First-principles data

Task: estimate the DD-r²SCANH with spin-orbit coupling result for Ga₂AgLiS₄ (I4̄).
Answer: DD-r2SCANH minimum direct gap minus fundamental gap 0.00 eV

Task: estimate the DD-r²SCANH with spin-orbit coupling result for HfBa₂O₄ (I4/mmm).
Answer: DD-r2SCANH minimum direct gap minus fundamental gap 0.14 eV

Q: What does DD-r²SCANH with spin-orbit coupling give for Ag₂SiS₃ (P2₁/c)?
A: The DD-r2SCANH minimum direct gap minus fundamental gap is 0.20 eV.

Task: estimate the DD-r²SCANH result for Ti₂Ho₂O₇ pyrochlore (remark: 4f levels left out).
Answer: DD-r2SCANH minimum direct gap minus fundamental gap 0.00 eV

Q: What does DD-r²SCANH with spin-orbit coupling give for NbAgRb₂Se₄ (Fddd)?
A: The DD-r2SCANH minimum direct gap minus fundamental gap is 0.03 eV.

Q: What does DD-r²SCANH with spin-orbit coupling give for Cu2CdSiTeS3 (Cm)?
A: The DD-r2SCANH minimum direct gap minus fundamental gap is 0.03 eV.

Q: What does DD-r²SCANH with spin-orbit coupling give for ZnN₆ (C2)?
A: The DD-r2SCANH minimum direct gap minus fundamental gap is 0.00 eV.

Task: estimate the DD-r²SCANH with spin-orbit coupling result for high-temperature BaGeO₃.
Answer: DD-r2SCANH minimum direct gap minus fundamental gap 0.05 eV

Q: What does DD-r²SCANH give for K₄SCl₂ (I4₁/amd)?
A: The DD-r2SCANH minimum direct gap minus fundamental gap is 0.08 eV.

Task: estimate the DD-r²SCANH with spin-orbit coupling result for cubic perovskite SnSrO₃.
Answer: DD-r2SCANH minimum direct gap minus fundamental gap 0.80 eV

Task: estimate the DD-r²SCANH with spin-orbit coupling result for YRbCs₂Cl₆ (Fm3̄m).
Answer: DD-r2SCANH minimum direct gap minus fundamental gap 0.00 eV

Task: estimate the DD-r²SCANH with spin-orbit coupling result for BeCd₃S₄ (I4̄2m).
Answer: DD-r2SCANH minimum direct gap minus fundamental gap 0.00 eV